formula; system; theory; remark; ΔE, separated reactants → adsorbed products [eV]; ΔE_rxn (separated reactants → separated products) [eV]; energy cost of desorbing the volatile by-product [eV]
wurtzite-structure (B4) CoO(0001) with 5.7 bridging OH per nm², standing in for the native oxide of cobalt; "reaction C6H11* + H2O → C6H12O + H* at a full inhibitor layer of 3-hexyne (bound by hexyne + H* → C6H11*; 2.8 per nm²), lateral cell area: 1.40 nm²"; r2SCAN+rVV10; this method missed its lab check on layers' densities and losses; -0.26; 1.01; 1.27